crystal & symmetry & method & remark & ΔE_mix vs. Pmmn CsNO3 and Pmmn CsAsO3 [meV per atom] \\
\hline
Cs2AsNO6 & Pmm2 & HSE06 hybrid DFT & doubtful: it includes the strain energy of another functional's geometry & 22.66 \\